Calculated properties

clean cobalt (0001) surface, ordered monolayer of the phosphonic acid C12H11O3P (R-PO(OH)2 → RPO3H* + ½ H2, R = biphenyl-4-yl), surface density 3.81 molecules per nm², 2 in each cell by BEEF-vdW on rev-vdW-DF2 geometries (remark: not checked against measurements; uncertain by about 0.2 μB) -> change in the ferromagnetic slab's spin magnetic moment on monolayer formation -0.1 μB per molecule